Relaxed structures from a DFT study of an adatom of Pt on free-standing monolayer GaS

They can include metastable forms and reference structures, such as a clean host or a free molecule. Learned potentials proposed many of the starting structures, and made any amorphous part.

A slab (Ga72PtS72), relaxed in rev-vdW-DF2:
145
Lattice="21.6599 0 0 -10.83 18.7581 0 0 0 21" pbc="T T F"
S -8.93 17.661 7.863
S 3.589 2.095 8.037
S 7.217 2.089 7.977
S 10.836 2.086 7.987
S 14.454 2.09 8.032
S 5.41 5.209 7.986
S 9.023 5.214 7.977
S 12.635 5.211 7.993
S 16.246 5.195 8.031
S -3.6 8.316 8.004
S 0 8.311 8.023
S 3.603 8.334 7.99
S 7.215 8.34 7.986
S 10.826 8.338 7.977
S 14.441 8.331 7.987
S -5.401 11.446 7.97
S -1.791 11.446 7.993
S 1.814 11.459 8.005
S 5.414 11.471 7.991
S 9.024 11.469 7.987
S 12.629 11.464 7.978
S -7.195 14.562 7.963
S -3.587 14.577 7.97
S 0.022 14.587 7.994
S 3.633 14.603 8.025
S 10.81 14.602 8.039
S -5.378 17.708 7.962
S -1.782 17.713 7.97
S 1.829 17.718 8.006
S -0.017 2.104 8.068
S -1.807 5.159 8.126
S 1.792 5.182 8.091
S 7.238 14.615 8.094
S 5.459 17.743 8.128
S 9 17.721 8.069
S 18.07 2.073 8.195
Ga -10.734 18.703 8.889
Ga -8.99 15.611 9.048
Ga -7.184 18.738 9.047
Ga 7.25 0.003 9.06
Ga 10.843 0.002 9.078
Ga 14.431 0.018 9.142
Ga 5.426 3.135 9.092
Ga 9.027 3.131 9.069
Ga 12.632 3.132 9.095
Ga 3.625 6.262 9.1
Ga 7.219 6.253 9.074
Ga 10.826 6.255 9.073
Ga 14.434 6.253 9.095
Ga 18.03 6.252 9.14
Ga -5.41 9.368 9.077
Ga -1.803 9.367 9.101
Ga 1.805 9.372 9.099
Ga 5.41 9.382 9.078
Ga 9.024 9.38 9.075
Ga 12.632 9.375 9.07
Ga -3.6 12.492 9.068
Ga 0.007 12.502 9.087
Ga 3.616 12.509 9.1
Ga 7.22 12.488 9.102
Ga 10.829 12.492 9.093
Ga 14.452 12.478 9.061
Ga -5.391 15.618 9.052
Ga -1.788 15.63 9.068
Ga 1.817 15.637 9.103
Ga 1.795 3.101 9.19
Ga 16.219 3.141 9.18
Ga -0.009 6.253 9.171
Ga 5.41 15.639 9.174
Ga 9.042 15.653 9.193
Ga 18.071 -0.001 9.302
Ga -1.793 3.109 9.303
Ga -10.453 18.54 11.314
Ga 7.257 0.004 11.518
Ga 10.819 0.002 11.537
Ga 9.019 3.134 11.529
Ga 7.22 6.253 11.535
Ga 10.818 6.26 11.533
Ga 5.409 9.382 11.539
Ga 9.024 9.379 11.535
Ga 12.626 9.381 11.53
Ga 16.238 9.388 11.537
Ga -3.604 12.498 11.528
Ga 0 12.506 11.545
Ga 14.455 12.472 11.518
Ga -8.961 15.564 11.515
Ga -5.384 15.614 11.511
Ga -1.796 15.631 11.529
Ga -7.129 18.737 11.514
Ga 14.38 0.016 11.594
Ga 5.425 3.133 11.55
Ga 12.605 3.139 11.556
Ga 16.168 3.171 11.636
Ga -0.021 6.272 11.625
Ga 3.638 6.288 11.551
Ga 14.414 6.273 11.555
Ga 18.006 6.297 11.592
Ga -1.81 9.384 11.563
Ga 1.803 9.382 11.56
Ga 3.607 12.505 11.561
Ga 7.203 12.463 11.553
Ga 10.83 12.493 11.552
Ga 1.798 15.635 11.565
Ga 5.388 15.641 11.628
Ga 1.792 3.141 11.666
Ga 9.005 15.635 11.669
Ga -1.79 3.127 11.778
Ga 7.228 18.743 11.777
S 3.648 2.048 12.642
S 7.228 2.079 12.625
S 10.802 2.086 12.632
S 5.426 5.214 12.643
S 9.02 5.214 12.626
S 12.607 5.227 12.64
S 7.219 8.338 12.622
S 10.825 8.34 12.626
S 14.425 8.36 12.632
S -5.409 11.465 12.627
S -1.807 11.474 12.637
S 1.799 11.466 12.644
S 9.028 11.451 12.644
S 12.644 11.459 12.626
S -7.172 14.546 12.61
S -3.596 14.582 12.616
S -0.01 14.586 12.638
S 10.881 14.575 12.644
S -5.353 17.697 12.61
S -1.803 17.711 12.628
S 14.366 2.1 12.695
S -1.873 5.316 12.711
S 1.856 5.276 12.658
S 16.194 5.268 12.694
S -3.635 8.385 12.662
S -0.001 8.371 12.676
S 3.62 8.357 12.652
S 5.402 11.443 12.653
S 7.189 14.512 12.661
S 3.579 14.573 12.678
S -8.84 17.611 12.668
S 1.751 17.714 12.664
S 5.291 17.724 12.713
S 17.932 2.152 12.778
Pt 20.583 0.619 12.911
S 0.067 2.591 13.134
S 8.616 17.402 13.137

A slab (Ga72PtS72, charge -1, net moment 1 μB), relaxed in rev-vdW-DF2:
145
Lattice="21.6599 0 0 -10.83 18.7581 0 0 0 21" pbc="T T F"
S 8.945 17.656 7.799
S 0.026 2.139 7.912
S 7.208 2.092 7.929
S 10.827 2.085 7.893
S 14.447 2.084 7.883
S 18.075 2.083 7.931
S 5.416 5.2 7.928
S 9.029 5.213 7.897
S 12.641 5.214 7.882
S 16.255 5.207 7.888
S -3.603 8.338 7.894
S 0.002 8.321 7.921
S 3.604 8.325 7.908
S 7.221 8.337 7.894
S 10.836 8.342 7.887
S 14.446 8.342 7.893
S -5.415 11.473 7.9
S -1.815 11.464 7.911
S 1.792 11.453 7.904
S 5.404 11.453 7.889
S 9.031 11.473 7.903
S 12.632 11.476 7.903
S -3.633 14.607 7.932
S -0.023 14.59 7.905
S 3.589 14.579 7.89
S 7.202 14.569 7.897
S -1.831 17.719 7.912
S 1.783 17.711 7.881
S 5.383 17.703 7.886
S -1.791 5.198 7.965
S 1.816 5.173 8.014
S -7.228 14.615 7.981
S 10.844 14.616 7.99
S -9.014 17.733 7.967
S 3.594 2.064 8.108
S -5.47 17.749 8.057
Ga 21.557 0 8.893
Ga 7.22 0.02 9.048
Ga 10.816 -0.002 8.985
Ga 9.026 3.129 8.996
Ga 12.641 3.127 8.973
Ga 16.252 3.123 8.989
Ga -3.612 6.257 8.998
Ga 3.63 6.255 9.037
Ga 7.225 6.255 8.995
Ga 10.838 6.258 8.977
Ga 14.45 6.252 8.977
Ga -5.407 9.387 8.985
Ga -1.805 9.375 9
Ga 1.803 9.37 9.005
Ga 5.411 9.373 8.986
Ga 9.03 9.384 8.981
Ga 12.639 9.39 8.983
Ga -7.222 12.509 9.012
Ga -3.62 12.515 9.007
Ga -0.009 12.505 8.996
Ga 3.601 12.497 8.985
Ga 7.209 12.494 8.988
Ga 10.834 12.509 9.023
Ga -1.822 15.638 9.012
Ga 1.789 15.631 8.982
Ga 5.4 15.617 8.981
Ga 9.001 15.637 9.022
Ga 7.212 18.728 8.97
Ga 3.589 18.755 8.973
Ga -1.775 3.102 9.061
Ga 5.437 3.14 9.08
Ga 0.009 6.252 9.058
Ga -5.423 15.636 9.085
Ga -9.033 15.684 9.125
Ga 1.776 3.106 9.179
Ga -7.289 18.738 9.228
Ga 10.704 18.079 11.228
Ga 12.651 3.128 11.432
Ga 16.257 3.118 11.447
Ga 14.453 6.249 11.436
Ga 10.847 6.26 11.435
Ga -5.404 9.381 11.444
Ga 5.417 9.384 11.444
Ga 9.033 9.383 11.44
Ga 12.642 9.384 11.443
Ga 3.599 12.498 11.445
Ga 7.196 12.475 11.445
Ga 1.789 15.63 11.442
Ga 5.384 15.612 11.442
Ga 7.186 18.72 11.432
Ga 0.008 18.756 11.444
Ga 3.586 18.752 11.429
Ga 7.266 0.016 11.497
Ga -1.758 3.082 11.529
Ga 9.054 3.136 11.456
Ga 5.49 3.175 11.532
Ga -3.613 6.264 11.45
Ga 0.018 6.26 11.513
Ga 3.649 6.292 11.489
Ga 7.245 6.274 11.454
Ga -1.804 9.38 11.461
Ga 1.806 9.38 11.467
Ga -7.209 12.492 11.463
Ga -3.615 12.512 11.469
Ga -0.007 12.506 11.454
Ga 10.829 12.497 11.479
Ga -5.426 15.64 11.541
Ga -1.813 15.636 11.473
Ga 8.949 15.572 11.489
Ga 12.551 15.741 11.601
Ga 1.779 3.113 11.655
Ga -7.308 18.752 11.719
S 18.031 2.048 12.536
S 10.861 2.087 12.532
S 14.441 2.079 12.526
S -1.835 5.239 12.545
S 9.055 5.227 12.537
S 12.648 5.212 12.525
S 16.246 5.205 12.537
S -3.613 8.343 12.548
S 10.839 8.337 12.53
S 14.447 8.332 12.526
S 7.233 8.356 12.537
S 9.008 11.447 12.544
S -1.805 11.464 12.548
S 1.798 11.468 12.545
S 5.396 11.452 12.543
S -0.001 14.586 12.545
S 3.58 14.579 12.534
S 1.8 17.712 12.536
S 5.358 17.7 12.52
S 7.294 2.105 12.596
S 1.868 5.311 12.599
S 5.468 5.275 12.592
S -0.002 8.363 12.571
S 3.628 8.379 12.565
S -5.404 11.441 12.554
S 12.639 11.446 12.555
S -7.213 14.521 12.564
S 7.135 14.521 12.562
S 10.761 14.545 12.594
S -3.592 14.579 12.583
S 8.841 17.614 12.613
S -5.31 17.738 12.601
S -1.758 17.717 12.569
S 3.727 2.184 12.667
Pt 1.101 0.533 12.867
S -0.039 2.513 12.987
S -8.549 17.36 13.201

A slab (Ga72PtS72, charge -2), relaxed in rev-vdW-DF2:
145
Lattice="21.6599 0 0 -10.83 18.7581 0 0 0 21" pbc="T T F"
S 10.825 2.085 7.831
S 14.443 2.083 7.821
S 0.018 2.171 7.811
S 9.025 5.215 7.841
S 12.637 5.218 7.822
S 16.25 5.211 7.827
S -3.604 8.341 7.835
S 7.218 8.338 7.845
S 14.442 8.35 7.835
S 10.833 8.35 7.834
S 5.405 11.452 7.846
S -7.179 14.591 7.848
S -0.015 14.584 7.846
S 3.594 14.575 7.842
S -1.83 17.715 7.847
S 1.784 17.708 7.822
S 5.384 17.7 7.836
S 8.96 17.662 7.783
S 7.204 2.089 7.87
S 18.071 2.079 7.879
S -1.798 5.208 7.906
S 5.412 5.197 7.875
S 0.004 8.317 7.869
S 3.604 8.319 7.861
S 1.797 11.447 7.854
S -5.412 11.47 7.85
S -1.809 11.458 7.855
S 9.027 11.477 7.863
S 12.633 11.491 7.864
S -3.619 14.603 7.876
S 7.211 14.577 7.868
S 10.836 14.624 7.93
S 1.817 5.164 7.981
S -9.044 17.741 7.97
S -5.478 17.742 8.015
S 3.588 2.054 8.073
Ga 21.538 0.076 8.946
Ga 9.019 3.126 8.935
Ga 12.639 3.128 8.91
Ga 16.253 3.124 8.927
Ga -3.615 6.262 8.939
Ga 7.218 6.253 8.941
Ga 10.835 6.265 8.919
Ga 14.447 6.261 8.915
Ga -5.407 9.392 8.931
Ga -1.804 9.372 8.946
Ga 5.408 9.371 8.939
Ga 9.027 9.391 8.933
Ga 12.638 9.407 8.931
Ga -0.008 12.501 8.941
Ga 3.603 12.495 8.938
Ga 7.21 12.505 8.949
Ga 1.792 15.627 8.926
Ga 5.407 15.617 8.938
Ga 7.222 18.719 8.928
Ga -0.018 18.752 8.92
Ga 3.592 18.752 8.915
Ga 7.213 0.01 8.987
Ga -1.764 3.102 8.992
Ga 5.428 3.132 9.028
Ga 0.006 6.246 9.009
Ga 3.628 6.247 8.995
Ga 1.803 9.364 8.956
Ga -7.211 12.54 8.97
Ga -3.617 12.515 8.954
Ga 10.833 12.541 8.978
Ga -5.432 15.618 9.038
Ga -1.819 15.634 8.953
Ga 9.029 15.651 9.01
Ga 1.749 3.079 9.134
Ga -8.965 15.629 9.095
Ga -7.313 18.717 9.202
Ga 10.749 18.013 11.228
Ga 7.274 0.003 11.433
Ga 9.052 3.133 11.394
Ga 12.649 3.131 11.368
Ga 16.25 3.122 11.383
Ga -3.619 6.27 11.39
Ga 3.637 6.267 11.446
Ga 7.238 6.272 11.401
Ga 10.845 6.269 11.377
Ga 14.45 6.26 11.375
Ga -5.407 9.396 11.388
Ga -1.804 9.373 11.408
Ga 1.802 9.369 11.418
Ga 5.409 9.375 11.398
Ga 9.028 9.39 11.39
Ga 12.643 9.407 11.389
Ga -3.616 12.512 11.416
Ga -0.008 12.5 11.399
Ga 3.596 12.493 11.398
Ga 7.19 12.48 11.407
Ga 10.831 12.528 11.437
Ga -7.21 12.582 11.432
Ga -1.816 15.629 11.413
Ga 1.785 15.625 11.385
Ga 5.376 15.611 11.399
Ga 7.187 18.717 11.389
Ga 0.008 18.752 11.379
Ga 3.584 18.75 11.37
Ga -1.759 3.071 11.464
Ga 5.492 3.168 11.479
Ga 0.016 6.239 11.464
Ga -5.471 15.608 11.503
Ga 8.938 15.578 11.483
Ga 12.267 15.994 11.505
Ga 1.744 3.016 11.621
Ga -7.281 18.734 11.696
S 7.304 2.098 12.535
S 10.862 2.086 12.467
S 14.434 2.082 12.463
S 18.015 2.059 12.473
S -1.851 5.24 12.482
S 9.055 5.227 12.476
S 12.644 5.215 12.461
S 16.236 5.211 12.474
S 1.858 5.266 12.533
S 5.471 5.269 12.543
S -3.618 8.346 12.491
S 10.84 8.343 12.473
S 14.444 8.338 12.467
S -0.004 8.351 12.519
S 3.62 8.363 12.516
S 7.231 8.352 12.486
S -5.407 11.448 12.491
S 5.387 11.441 12.496
S 9.005 11.446 12.494
S -1.801 11.456 12.492
S 1.794 11.46 12.493
S 12.645 11.462 12.494
S 7.1 14.514 12.535
S -3.582 14.576 12.52
S -0.001 14.581 12.488
S 3.566 14.574 12.485
S -5.274 17.718 12.546
S -1.745 17.712 12.508
S 1.796 17.71 12.475
S 5.341 17.701 12.472
S 3.75 2.178 12.621
S 10.729 14.532 12.596
S -7.223 14.558 12.553
S 8.818 17.631 12.584
Pt 1.103 0.594 12.868
S -0.102 2.534 12.983
S -8.496 17.436 13.217
